Q: What does PET-OMAD-S (machine-learned potential) give for Ca6S4SeTe [C2]?
A: The shear sound speed (polycrystalline) is 3.261 km s⁻¹ and the Θ_D (elastic) is 371.6 K.

Task: estimate the PET-OMAD-S (machine-learned potential) result for Ca2Mg2Si3Ge3 [Pm].
Answer: shear sound speed (polycrystalline) 2.358 km s⁻¹ and Θ_D (elastic) 277.9 K

Q: What does GGA-PBEsol give for Al4AsPSb2 [I-4]?
A: The shear sound speed (polycrystalline) is 3.036 km s⁻¹ and the Θ_D (elastic) is 343.8 K.

Task: estimate the LDA result for CaIInO2 [C2/m].
Answer: shear sound speed (polycrystalline) 2.004 km s⁻¹ and Θ_D (elastic) 248.3 K

Q: What does GGA-PBEsol give for GdYIr3Ga [R3m]?
A: The shear sound speed (polycrystalline) is 2.186 km s⁻¹ and the Θ_D (elastic) is 280.8 K.

Task: estimate the GGA-PBEsol result for Hg2SnGeAs3P [P1].
Answer: shear sound speed (polycrystalline) 2.006 km s⁻¹ and Θ_D (elastic) 225.9 K

Task: estimate the GGA-PBEsol result for Ga5P4Sb [I-4].
Answer: shear sound speed (polycrystalline) 3.225 km s⁻¹ and Θ_D (elastic) 382.8 K

Task: estimate the PET-OMAD-S (machine-learned potential) result for B2LuO6Sc [R-3].
Answer: shear sound speed (polycrystalline) 3.094 km s⁻¹ and Θ_D (elastic) 468.2 K

Task: estimate the GGA-PBEsol result for S2Sc2Te [Immm].
Answer: shear sound speed (polycrystalline) 2.888 km s⁻¹ and Θ_D (elastic) 330.0 K

Task: estimate the GGA-PBEsol result for In3La2ScTe6 [Cm].
Answer: shear sound speed (polycrystalline) 1.566 km s⁻¹ and Θ_D (elastic) 161.4 K

Q: What does MACE-MPA-0 (machine-learned potential) give for SnGeMo2O8 [Imm2] (remark: not the ground state)?
A: The shear sound speed (polycrystalline) is 3.676 km s⁻¹ and the Θ_D (elastic) is 539.1 K.

Task: estimate the GGA-PBEsol result for Br4CsHfI2Rb [Cm].
Answer: shear sound speed (polycrystalline) 0.878 km s⁻¹ and Θ_D (elastic) 88.06 K

Q: What does PET-OMAD-S (machine-learned potential) give for AlGa3Sb2SnTe [Cm]?
A: The shear sound speed (polycrystalline) is 2.157 km s⁻¹ and the Θ_D (elastic) is 232.5 K.

Task: estimate the GGA-PBEsol result for Ca2Mg2SnGe [Imma].
Answer: shear sound speed (polycrystalline) 2.929 km s⁻¹ and Θ_D (elastic) 329.8 K

Q: What does PET-OMAD-S (machine-learned potential) give for AlAsGa2SSe2 [Cm]?
A: The shear sound speed (polycrystalline) is 2.290 km s⁻¹ and the Θ_D (elastic) is 263.4 K.

Q: What does HSE give for Au2KNaS2 [Amm2]?
A: The shear sound speed (polycrystalline) is 0.916 km s⁻¹ and the Θ_D (elastic) is 101.9 K.

Task: estimate the GGA-PBEsol result for Co4Fe3Ge [P4/mmm].
Answer: shear sound speed (polycrystalline) 3.153 km s⁻¹ and Θ_D (elastic) 470.5 K

Q: What does GGA-PBEsol give for Al2As2GaSb [I-4m2]?
A: The shear sound speed (polycrystalline) is 2.847 km s⁻¹ and the Θ_D (elastic) is 322.9 K.

Task: estimate the GGA-PBEsol result for Ba3Cr2S6 [I4/mmm].
Answer: shear sound speed (polycrystalline) 2.514 km s⁻¹ and Θ_D (elastic) 289.6 K

Q: What does PET-OMat-S (machine-learned potential) give for CdCu2SSnTe3 [Cm]?
A: The shear sound speed (polycrystalline) is 1.836 km s⁻¹ and the Θ_D (elastic) is 200.5 K.

Q: What does r²SCAN give for BaCaO8W2 [I-4]?
A: The shear sound speed (polycrystalline) is 2.176 km s⁻¹ and the Θ_D (elastic) is 294.1 K.

Task: estimate the MACE-MPA-0 (machine-learned potential) result for AgAu3Sn [Cm].
Answer: shear sound speed (polycrystalline) 0.885 km s⁻¹ and Θ_D (elastic) 112.0 K

Q: What does GGA-PBEsol give for Al3Li2NiY3 [P-62m]?
A: The shear sound speed (polycrystalline) is 2.861 km s⁻¹ and the Θ_D (elastic) is 350.7 K.

Q: What does PET-MAD-S 1.6 (machine-learned potential) give for Rb2InBiBr4Cl2 [P1]?
A: The shear sound speed (polycrystalline) is 1.083 km s⁻¹ and the Θ_D (elastic) is 107.8 K.

Q: What does GGA-PBEsol give for Br5ClInLi2Rb [P1]?
A: The shear sound speed (polycrystalline) is 1.422 km s⁻¹ and the Θ_D (elastic) is 149.9 K.

Q: What does EAM (force field) give for Al2Mo3Ti6W [I4mm] (remark: doubtful: it relaxed to a cell whose proportions differ from the given one's by over 8%)?
A: The shear sound speed (polycrystalline) is 2.883 km s⁻¹ and the Θ_D (elastic) is 374.6 K.

Task: estimate the Stillinger-Weber (force field) result for Se3TeZn4 [P-43m].
Answer: shear sound speed (polycrystalline) 2.479 km s⁻¹ and Θ_D (elastic) 284.7 K

Task: estimate the MACE-MPA-0 (machine-learned potential) result for Mg4ZnS2TeSe2 [Cm].
Answer: shear sound speed (polycrystalline) 2.347 km s⁻¹ and Θ_D (elastic) 263.9 K

Task: estimate the PET-OMAD-S (machine-learned potential) result for As4CaP2Sr5 [Amm2].
Answer: shear sound speed (polycrystalline) 2.491 km s⁻¹ and Θ_D (elastic) 270.5 K

Task: estimate the SevenNet-0+D3(BJ) (machine-learned potential) result for S3Se2TeZn6 [P1].
Answer: shear sound speed (polycrystalline) 2.045 km s⁻¹ and Θ_D (elastic) 245.0 K

Q: What does SevenNet-l3i5 (machine-learned potential) give for Ru3As10P2 [P-1]?
A: The shear sound speed (polycrystalline) is 2.290 km s⁻¹ and the Θ_D (elastic) is 288.4 K.

Task: estimate the GGA-PBEsol result for Br5Fr2IRb4 [C2/m].
Answer: shear sound speed (polycrystalline) 1.208 km s⁻¹ and Θ_D (elastic) 113.4 K